{"compound": "M-phase (P21/c) Hf0.5Zr0.5O2 (-111) film with 6 layers of metal ions and vacuum on both sides", "system": "Hf and Zr in alternate planes, bare, doped with 2 Sm for Hf and 1 O vacancy per 44 Å² cell, dopants in the outermost cation layer", "method": "r²SCAN on r²SCAN+rVV10 geometries", "remark": "not checked against measurements", "samarium dissolution energy (bixbyite Sm2O3 in, monoclinic HfO2 out) [eV per Sm]": -0.425, "change in E_vac(dopant side) − E_vac(far side) due to doping [eV]": -1.25}